Computed values

When In4AsN2Sb (Pmm2) is calculated with DFT (PBE) (remark: doubtful: the cell and its end members may not have kept one structure), the ΔE_mix vs. Pmm2 In4As3Sb and Pmm2 In4N3Sb is 128.2 meV per atom.